{"compound": "Cu grain boundary diffusion along the Σ9 (221)[1-10] symmetric tilt boundary in fcc Rh", "method": "DFT-PBEsol", "remark": "the same calculation in r2SCAN missed its lab check", "migration barrier of the pair of substitutional Cu and a vacancy on Rh sites (along [1-10]) [eV]": 0.90, "migration barrier of the pair of substitutional Cu and a vacancy on Rh sites (along [11-4]) [eV]": 0.90, "migration barrier of the Cu interstitial or interstitialcy (along [1-10]) [eV]": 0.95, "migration barrier of the Cu interstitial or interstitialcy (along [11-4]) [eV]": 2.10}